Calculated properties

When cubic CaF2(111) on top of cubic Ge(111) is calculated with r2SCAN+rVV10, the shortest distance across is 3.33 Å.
We ran r2SCAN+rVV10 on cubic LiCl(100) on top of rhombohedral B6P(10-11) and found that its shortest distance across is 1.90 Å and its interface dipole is -3.27 eV.
We ran r2SCAN+rVV10 on monoclinic MoO2(010) on top of tetragonal CaHI(001) and found that its shortest distance across is 3.25 Å and its interface dipole is 0.0587 eV.
We ran r2SCAN+rVV10 on cubic Au(111) on top of cubic CaSe(100), lattice match 2 and found that its shortest distance across is 2.80 Å and its interface dipole is 1.70 eV.
When cubic TmTl(110) on top of tetragonal CdZnTe2(100) [zincblende (110)] is calculated with r2SCAN+rVV10, the shortest distance across is 2.82 Å and the interface dipole is -0.183 eV.
We ran r2SCAN+rVV10 on cubic MgCu2(111) on top of orthorhombic SrCO3(100) and found that its shortest distance across is 2.07 Å and its interface dipole is 0.837 eV.
When I-4 Ni3P(101) on P-4m2 Ga2AsP(100) [zincblende (110)] is calculated with r2SCAN+rVV10, the shortest distance across is 2.12 Å and the interface dipole is 0.255 eV.
When tetragonal NbIr(110) on top of orthorhombic Zn2SnO4(001) [spinel (100)] is calculated with r2SCAN+rVV10, the shortest distance across is 1.86 Å.